Calculated properties

When an As vacancy with added H near the interface of Al2O3 on Ga-terminated GaAs(001) (1.7 Å into the GaAs from interface 1, the upper cation-terminated (001) face of GaAs against Al2O3) is calculated with TASK (remark: one site in one model; a metastable level in HSE06; the passivant doesn't stay bonded at the defect; includes a wider rearrangement of the stack; its depth differs with its charge; the same calculation in HSE06 missed its lab check), the +4/+3 trap level above the GaAs valence band edge is 0.10 eV, the +2/+1 trap level above the GaAs valence band edge is 0.33 eV and the +1/0 trap level above the GaAs valence band edge is 0.05 eV.